F-43m SiGe(110)/P42/nmc Zn3P2(100) heterojunction
functional: r2SCAN+rVV10 with HSE06 band edges
valence band offset of SiGe with respect to Zn3P2: 0.341 eV
conduction band offset of SiGe with respect to Zn3P2: 0.178 eV

C2/c CaAl4O7(100) covered by Pnma GeS(100)
functional: r2SCAN+rVV10
work of separation per unit area: 0.502 J/m²
closest atomic contact across the interface: 1.88 angstrom
dipole potential step across the interface: 1.52 eV

Zr3P (space group Cmcm, #63), (170) facet
functional: DFT (r2SCAN)
work function: 3.61 eV

Fm-3m K2S(110)/Pnna GeAsSe(001) heterojunction
functional: r2SCAN+rVV10 with HSE06 band edges
valence band offset of K2S with respect to GeAsSe: 0.557 eV
conduction band offset of K2S with respect to GeAsSe: 1.64 eV

Pca21 HfO2(100)/P2/c ScTaO4(010) heterojunction
functional: r2SCAN+rVV10 with HSE06 band edges
valence band offset of HfO2 with respect to ScTaO4: 0.134 eV
conduction band offset of HfO2 with respect to ScTaO4: 0.382 eV

I4/m Ga2Te5(100) covered by Fm-3m SrF2(111)
functional: r2SCAN+rVV10
work of separation per unit area: 0.189 J/m²
closest atomic contact across the interface: 3.25 angstrom
dipole potential step across the interface: 0.139 eV

antimonene monolayer contacted by Cu(110)
functional: r2SCAN+rVV10
energy per unit area to separate the interface into unrelaxed slabs: 1.21 J/m²
monolayer–substrate separation: 2.39 angstrom
contact work function: 4.49 eV
sheet-induced vacuum level shift: -0.382 eV

ZnO/Mg0.1875Cd0.1875Zn0.625O heterojunction, pseudomorphic on Cd0.25Zn0.75O(0001)
functional: HSE06 + spin-orbit coupling
conduction band offset of Mg0.1875Cd0.1875Zn0.625O with respect to ZnO: -0.106 eV
theoretical band gap E_g of ZnO: 2.47 eV
theoretical band gap E_g of Mg0.1875Cd0.1875Zn0.625O: 2.45 eV

R-3m Bi2Te3(0001) covered by F-43m ZnS(110)
functional: r2SCAN+rVV10
work of separation per unit area: 0.261 J/m²
closest atomic contact across the interface: 3.21 angstrom
dipole potential step across the interface: 0.349 eV

Cmcm Hf3AlN(001) deposited on P63mc GaN(0001)B, lattice match 4
functional: r2SCAN+rVV10 with HSE06 band edges
remark: this method failed a lab check: a barrier's change between two metals on one substrate
φ_Bn: 0.657 eV
φ_Bp: 2.54 eV

ZnS1−xTex (x = 0.75)/MgS heterojunction, pseudomorphic on ZnSe0.94Te0.06(110)
functional: HSE06 + spin-orbit coupling
conduction band offset of MgS with respect to ZnS0.25Te0.75: -0.0161 eV
valence band offset of ZnS0.25Te0.75 with respect to MgS: 2.58 eV
theoretical band gap E_g of ZnS0.25Te0.75: 1.93 eV
theoretical band gap E_g of MgS: 4.49 eV

HfZr deposited on a-Al2O3
functional: DFT (r2SCAN)
remark: a learned potential made the glass
separated-electrode WF: 3.48 eV
work per unit area to separate the interface without relaxation: 3.80 J/m²